Calculated properties

DFT-PBEsol gives P segregated to the Σ3 (112)[1-10] coherent twin STGB in body-centred cubic W (solute coverage of 1.36 nm⁻²) (remark: the same calculation in r2SCAN missed its lab check) a strongest-binding-site segregation energy, relative to the most stable site in bulk W (negative if bound) of -0.58 eV.